First-principles data

solid Ga(dmap)2(Me), molecular crystal, space group P-1, 2 formula units per primitive cell; PBE0-D4//rev-vdW-DF2 (remark: the same calculation in rev-vdW-DF2 missed its lab check on differences between like compounds); E$_{sub}$ (no ZPE or thermal corrections) 95.7 kJ/mol; solid-to-gas enthalpy change at 298 K 90.8 kJ/mol; dispersion component (D4) of the static energy of sublimation 100.3 kJ/mol
solid-to-gas transition of Ga$_2$(NiPr$_2$)$_2$H$_4$, molecular crystal, space group C2/c, 2 formula units per primitive cell, hypothetical packing copied from the Al analogue; r2SCAN+rVV10//rev-vdW-DF2 (remark: the same calculation in rev-vdW-DF2 missed its lab check on differences between like compounds); E$_{sub}$ (no ZPE or thermal corrections) 119.2 kJ/mol; solid-to-gas enthalpy change at 298 K 116.1 kJ/mol
solid Ni(C12H28NP2Se2)2 (C12H28NP2Se2 has SMILES CC(C)P(=[Se])(N=P([Se-])(C(C)C)C(C)C)C(C)C), molecular crystal, space group P-1, 2 formula units per primitive cell; r2SCAN-D4//rev-vdW-DF2 (remark: the same calculation in rev-vdW-DF2 missed its lab check on differences between like compounds); E$_{sub}$ (no ZPE or thermal corrections) 193.6 kJ/mol; estimated sublimation enthalpy ΔH$_{sub}$ at 298 K (static ΔE$_{sub}$ − 2RT) 188.7 kJ/mol; dispersion component (D4) of the static energy of sublimation 132.1 kJ/mol
reaction (1/2) Re$_2$(CO)$_{10}$(cr) → ReC$_5$O$_5$(g), molecular crystal, space group C2/c, 2 formula units per primitive cell; rev-vdW-DF2 (remark: this method missed its lab check on differences between like compounds; this functional's sublimation energies depend on the pseudopotentials); E$_{sub}$ (no ZPE or thermal corrections) 158.0 kJ/mol; solid-to-gas enthalpy change at 298 K 152.0 kJ/mol
solid C2H8Br2Si2 (SMILES Br[SiH2]CC[SiH2]Br), molecular crystal, space group Pbca, 4 formula units per primitive cell; rev-vdW-DF2 (remark: this method missed its lab check on differences between like compounds; this functional's sublimation energies depend on the pseudopotentials); E$_{sub}$ (no ZPE or thermal corrections) 85.8 kJ/mol; solid-to-gas enthalpy change at 298 K 81.1 kJ/mol; energy required to separate the crystal into isolated molecules frozen at their crystal geometry 89.0 kJ/mol; energy of the gas-phase optimised molecule relative to the isolated molecule in its crystal conformation -3.2 kJ/mol
solid Mo(C5H4tBu)2H2, molecular crystal, space group P-1, 2 formula units per primitive cell; r2SCAN+rVV10//rev-vdW-DF2 (remark: the same calculation in rev-vdW-DF2 missed its lab check on differences between like compounds); E$_{sub}$ (no ZPE or thermal corrections) 125.6 kJ/mol; estimated sublimation enthalpy ΔH$_{sub}$ at 298 K (static ΔE$_{sub}$ − 2RT) 120.6 kJ/mol
solid Mo(C9H14Si)(CO)3 (C9H14Si has SMILES C[Si](C)(C)c1ccccc1), molecular crystal, space group P-1, 2 formula units per primitive cell; rev-vdW-DF2 (remark: this method missed its lab check on differences between like compounds; this functional's sublimation energies depend on the pseudopotentials); E$_{sub}$ (no ZPE or thermal corrections) 117.1 kJ/mol; estimated sublimation enthalpy ΔH$_{sub}$ at 298 K (static ΔE$_{sub}$ − 2RT) 112.2 kJ/mol; energy required to separate the crystal into isolated molecules frozen at their crystal geometry 123.6 kJ/mol; energy of the gas-phase optimised molecule relative to the isolated molecule in its crystal conformation -6.5 kJ/mol
solid W(C13H28N3)(NtBu)2Cl (C13H28N3 has SMILES CC(C)N=C([N-]C(C)C)N(C(C)C)C(C)C), molecular crystal, space group P-1, 2 formula units per primitive cell; PBE0-D4//rev-vdW-DF2 (remark: the same calculation in rev-vdW-DF2 missed its lab check on differences between like compounds); E$_{sub}$ (no ZPE or thermal corrections) 116.4 kJ/mol; estimated sublimation enthalpy ΔH$_{sub}$ at 298 K (static ΔE$_{sub}$ − 2RT) 111.4 kJ/mol; dispersion component (D4) of the static energy of sublimation 131.1 kJ/mol